Calculated properties

At the LAK ΔSCF on r2SCAN geometries level, a Ga atom (neighbours O at 1.83, 1.86, 1.91, 1.94 and 2.19 Å; nearest metal Ga at 2.86 Å) in non-crystalline In–Ga–Zn oxide with [In]:[Ga]:[Zn] = 2:2:1 (melt-quench model no. 4, without defects) (remark: not checked against measurements; a learned potential made the glass) shows a Ga 2p core-level shift (CLS) from the mean Ga binding energy in the pristine film of -0.18 eV.